{"formula": "SnCo₇", "sg": "Fm3̄m, #225", "case": "constrained to the Rh₇Sn lattice", "xc": "PBEsol", "calculated E_gap [eV]": 0.00}
{"formula": "FrCsMnF5", "sg": "Pmmm", "case": "on the lattice of FrRbMnF5", "xc": "r2SCAN+rVV10", "calculated E_gap [eV]": 1.72}
{"formula": "C6I2N4S2", "sg": "P21/c", "case": "at 6 GPa", "xc": "HSE06+D3(BJ)", "calculated E_gap [eV]": 0.78}
{"formula": "cubic AlPt₃", "case": "(110)-plane biaxial strain: +1.6%, cell clamped out of plane", "xc": "PBEsol+SOC", "calculated E_gap [eV]": 0.00}